With MACE-MPA-0 (machine-learned potential), we obtain for Hf6Zn4InPb in I4/mmm a GH of 36.37 GPa, a Young's modulus (Voigt–Reuss–Hill average) of 97.62 GPa, a largest normal-mode wavenumber at the simulation cell's Brillouin-zone center of 177.4 cm^-1, a ΔE_mix vs. P4/mmm Hf3Zn2In and P4/mmm Hf3Zn2Pb of 4.181 meV/atom, a Poisson's ratio (Voigt–Reuss–Hill average) of 0.342 and a longitudinal sound speed in the polycrystalline material of 3.598 km s⁻¹.

Calculations on ScAlO3 perovskite in Pnma with HSE06 yield a GH of 131.1 GPa, a Young's modulus (Voigt–Reuss–Hill average) of 330.1 GPa, a Poisson's ratio (Voigt–Reuss–Hill average) of 0.259, a longitudinal sound speed in the polycrystalline material of 9.677 km s⁻¹, an aggregate shear-wave velocity VS of 5.517 km s⁻¹ and a Debye temperature (elastic) of 869.6 K. In experiments on it, the shear modulus is 140 GPa (perovskite, isotropic aggregate value), the longitudinal speed of sound is 9.25 km/s (polycrystal, bulk density 4.15 g/cm3) and the transverse speed of sound is 5.72 km/s (perovskite, isotropic aggregate value).

With MACE-MPA-0 (machine-learned potential), we obtain for HfZrRuSi2 in C2/m a GH of 86.21 GPa, a Young's modulus (Voigt–Reuss–Hill average) of 219.5 GPa, a largest normal-mode wavenumber at the simulation cell's Brillouin-zone center of 423.1 cm^-1, a Poisson's ratio (Voigt–Reuss–Hill average) of 0.273, a longitudinal sound speed in the polycrystalline material of 5.715 km s⁻¹ and an aggregate shear-wave velocity VS of 3.192 km s⁻¹.

With PET-OMAD-S (machine-learned potential), we obtain for TaNb2C3 in P4/nmm a GH of 143.1 GPa, a Young's modulus (Voigt–Reuss–Hill average) of 367.2 GPa, an elastic constant C11 of 464.4 GPa, an elastic constant C12 of 251.0 GPa, an elastic constant C13 of 134.6 GPa and an elastic constant C33 of 569.5 GPa.

Calculations on Ag2ZnAsS4 in I-4 with PET-MAD-S 1.6 (machine-learned potential) yield a GH of 11.06 GPa, a Young's modulus (Voigt–Reuss–Hill average) of 31.16 GPa, an elastic constant C11 of 74.22 GPa, an elastic constant C12 of 55.02 GPa, an elastic constant C13 of 50.21 GPa and an elastic constant C33 of 60.65 GPa.

With PBEsol, we obtain for AgInSeTe in Cc a GH of 14.29 GPa, a Young's modulus (Voigt–Reuss–Hill average) of 39.04 GPa, a Poisson's ratio (Voigt–Reuss–Hill average) of 0.366, a longitudinal sound speed in the polycrystalline material of 3.380 km s⁻¹, an aggregate shear-wave velocity VS of 1.552 km s⁻¹ and a Debye temperature (elastic) of 167.5 K.

Calculations on TiRhAs in F-43m with PBEsol yield a GH of 60.06 GPa, a Young's modulus (Voigt–Reuss–Hill average) of 161.5 GPa, an elastic constant C11 of 230.0 GPa, an elastic constant C12 of 145.1 GPa, an elastic constant C44 of 75.79 GPa and a Poisson's ratio (Voigt–Reuss–Hill average) of 0.345.

With PET-OMat-S (machine-learned potential), we obtain for MnCo2Fe3 in P-3m1 a GH of 90.80 GPa, a Young's modulus (Voigt–Reuss–Hill average) of 237.3 GPa, a largest normal-mode wavenumber at the simulation cell's Brillouin-zone center of 284.8 cm^-1, a ΔE_mix vs. Pm-3m CoFe and Pm-3m MnFe of 39.81 meV/atom, a Poisson's ratio (Voigt–Reuss–Hill average) of 0.307 and a longitudinal sound speed in the polycrystalline material of 6.231 km s⁻¹.

Calculations on Hf2Ir in I4/mmm with MACE-MPA-0 (machine-learned potential) yield a GH of 64.78 GPa, a Young's modulus (Voigt–Reuss–Hill average) of 174.1 GPa, an elastic constant C11 of 250.1 GPa, an elastic constant C12 of 141.4 GPa, an elastic constant C13 of 150.7 GPa and an elastic constant C33 of 300.1 GPa.

With MACE-MPA-0+D3(BJ) (machine-learned potential), we obtain for ordered Al0.75In0.25O in Amm2 (remark: doubtful: the cell is unstable against strain in DFT) a GH of 34.23 GPa, a Young's modulus (Voigt–Reuss–Hill average) of 94.12 GPa, a Poisson's ratio (Voigt–Reuss–Hill average) of 0.375, a longitudinal sound speed in the polycrystalline material of 6.644 km s⁻¹, an aggregate shear-wave velocity VS of 2.973 km s⁻¹ and a Debye temperature (elastic) of 415.1 K.

Calculations on Cd2HgSTe2 in I-4m2 with r2SCAN yield a GH of 14.63 GPa, a Young's modulus (Voigt–Reuss–Hill average) of 39.68 GPa, an elastic constant C11 of 72.11 GPa, an elastic constant C12 of 28.37 GPa, an elastic constant C13 of 40.10 GPa and an elastic constant C33 of 54.19 GPa.

With PET-OMat-S (machine-learned potential), we obtain for MgHg2ZnSe4 in I-42m a GH of 17.25 GPa, a Young's modulus (Voigt–Reuss–Hill average) of 45.89 GPa, an elastic constant C11 of 59.48 GPa, an elastic constant C12 of 38.33 GPa, an elastic constant C13 of 38.37 GPa and an elastic constant C33 of 56.89 GPa.

Calculations on SrLa2Cu6 in P6/mmm with PET-OMAD-S (machine-learned potential) (remark: doubtful: it relaxed to a cell whose proportions differ from the given one's by over 8%) yield a GH of 17.81 GPa, a Young's modulus (Voigt–Reuss–Hill average) of 48.61 GPa, an elastic constant C11 of 104.3 GPa, an elastic constant C12 of 65.43 GPa, an elastic constant C13 of 46.69 GPa and an elastic constant C33 of 56.91 GPa.

Calculations on Zr2SeS in Pc with GFN1-xTB (tight binding) yield a GH of 31.10 GPa, a Young's modulus (Voigt–Reuss–Hill average) of 79.56 GPa, a largest normal-mode wavenumber at the simulation cell's Brillouin-zone center of 220.3 cm^-1, a ΔE_mix vs. I41md ZrS and I41md ZrSe of -11.77 meV/atom, a Poisson's ratio (Voigt–Reuss–Hill average) of 0.279 and a longitudinal sound speed in the polycrystalline material of 4.178 km s⁻¹.

With MACE-MPA-0+D3(BJ) (machine-learned potential), we obtain for In6Ga2Te3Se3S2 in Cm a GH of 14.68 GPa, a Young's modulus (Voigt–Reuss–Hill average) of 37.07 GPa, a largest normal-mode wavenumber at the simulation cell's Brillouin-zone center of 264.4 cm^-1, a ΔE_mix vs. R3m In3GaSe3S and R3m In3GaTe3S of 2.247 meV/atom and a Poisson's ratio (Voigt–Reuss–Hill average) of 0.263.

With MACE-MPA-0 (machine-learned potential), we obtain for Mo2CrRuN4 in P-3m1 (remark: doubtful: the cell is unstable against strain in DFT) a GH of 143.7 GPa, a Young's modulus (Voigt–Reuss–Hill average) of 376.9 GPa, an elastic constant C11 of 514.4 GPa, an elastic constant C12 of 232.6 GPa, an elastic constant C13 of 216.4 GPa and an elastic constant C33 of 663.3 GPa.

With MACE-MPA-0 (machine-learned potential), we obtain for V3Rh2Pt3 in Pm a GH of 90.87 GPa, a Young's modulus (Voigt–Reuss–Hill average) of 239.9 GPa, a largest normal-mode wavenumber at the simulation cell's Brillouin-zone center of 202.7 cm^-1, a ΔE_mix vs. Amm2 V3Rh5 and Amm2 V3Pt5 of -30.43 meV/atom, a Poisson's ratio (Voigt–Reuss–Hill average) of 0.320 and a longitudinal sound speed in the polycrystalline material of 4.999 km s⁻¹.

With EAM (force field), we obtain for TaW4Mo in P-3m1 a GH of 132.7 GPa, a Young's modulus (Voigt–Reuss–Hill average) of 343.3 GPa, an elastic constant C11 of 458.0 GPa, an elastic constant C12 of 191.2 GPa, an elastic constant C13 of 184.6 GPa and an elastic constant C33 of 458.8 GPa.

With MACE-MPA-0 (machine-learned potential), we obtain for wolframite-type GaTaO4 a GH of 81.20 GPa, a Young's modulus (Voigt–Reuss–Hill average) of 212.6 GPa and a Poisson's ratio (Voigt–Reuss–Hill average) of 0.309.

Calculations on W3Ir in Pm-3n with PET-OMat-S (machine-learned potential) yield a GH of 110.7 GPa, a Young's modulus (Voigt–Reuss–Hill average) of 294.6 GPa, an elastic constant C11 of 563.9 GPa, an elastic constant C12 of 152.2 GPa, an elastic constant C44 of 71.20 GPa and a Poisson's ratio (Voigt–Reuss–Hill average) of 0.330.

Calculations on BaLu2O4 in Fd-3m with PBEsol yield a GH of 34.40 GPa, a Young's modulus (Voigt–Reuss–Hill average) of 94.13 GPa, an elastic constant C11 of 145.7 GPa and an elastic constant C12 of 105.8 GPa.

Calculations on CaFAt in P4/nmm with rVV10 yield a GH of 15.99 GPa, a Young's modulus (Voigt–Reuss–Hill average) of 40.35 GPa, an elastic constant C11 of 78.52 GPa, an elastic constant C12 of 13.65 GPa and an elastic constant C13 of 15.46 GPa.

Calculations on Nb4VGe3 in I4/mcm with PET-MAD-S 1.6 (machine-learned potential) yield a GH of 95.32 GPa, a Young's modulus (Voigt–Reuss–Hill average) of 241.4 GPa, an elastic constant C11 of 320.4 GPa, an elastic constant C12 of 112.8 GPa, an elastic constant C13 of 94.52 GPa and an elastic constant C33 of 305.2 GPa.

With r²SCAN+rVV10, we obtain for MoCl4 in C2/m a GH of 11.50 GPa, a Young's modulus (Voigt–Reuss–Hill average) of 29.45 GPa and a Poisson's ratio (Voigt–Reuss–Hill average) of 0.280.